InGaZnO4 in the amorphous state, In atom (with a share of the trapped electrons; neighbours O at 2.13, 2.19, 2.20 and 2.51 Å; nearest metal Zn at 2.75 Å; 3.85 Å from the defect) at an O vacancy holding one H (charge -1; as H on metal; the missing O was bonded to 1 Ga and 2 Zn; nearest metals Ga at 1.7 Å, Zn at 1.9 Å, Zn at 2.1 Å, Ga at 3.2 Å and Ga at 3.6 Å) by r2SCAN meta-GGA (remark: a learned potential made the glass; it may ionize in a larger cell; metals trap two of the electrons, and in HSE06 such forms are almost never as stable as charge +1) => increase in s-electron count within the atomic sphere relative to the same atom without the defect 0.17
gaseous Hf(NMe2)(OH)2⁺, singlet, cation of: (dimethylamido)dihydroxohafnium by ωB97X-D3(BJ) => ZPE correction 2.958 eV